DFT results

When the (31-2) surface of Sc2Hf3Pt3Cu2Sn5 (C2) is calculated with r²SCAN (remark: may be polar), the γ_surf is 1.84 J/m2. We ran r²SCAN on Ba4Ir6O19 (I23, #197) and found that its compression modulus is 122 GPa. When CNTi2 (R-3m, #166) is calculated with r²SCAN, the mass density is 5.13 g/cc, the formation energy ΔEcp relative to the most competing phases is 6 meV per atom and the electronic density of states at the Fermi level N(EF) is 0.33 per eV per atom. We ran r2SCAN+rVV10 on K2MgS4Si (P42/mcm, #132) and found that its mass density is 2.34 g/cc, its formation energy ΔEcp relative to the most competing phases is 76 meV per atom and its cohesive energy Ec is 3.93 eV/atom.